C40 niobium disilicide (0001) (4.4-Å-thick slab) was studied in r²SCAN (remark: doubtful: it includes the strain energy of another functional's geometry), where its surface energy γ equals 2.24 J/m2.